DFT results

Calculations on an interstitial Ta atom in zinc blende SZn (each chemical potential set to the energy per atom of the pure element) with DFT-HSE06 (remark: a lower state may be missing; an unsure finite-size correction; a hybrid suits this metal reservoir poorly; not checked against measurements) yield an E_f(q = +5, E_F = E_VBM) of -0.07 eV.

With r²SCAN with HSE06 band edges, we obtain for a Zr-on-Ga substitution in AlGa3P4 (No. 215) (ordered phase of the alloy, optimal growth conditions for incorporation, chemical potentials of -2.08 eV (Zr) and 0 eV (Ga) relative to their elemental references) (remark: not checked against measurements) an E_f(q = +1, E_F = E_VBM) of 1.48 eV, an E_f(q = 0, E_F = E_VBM) of 2.90 eV, an E_f(q = -1, E_F = E_VBM) of 5.05 eV and a formation energy with the Fermi level at midgap of 2.62 eV.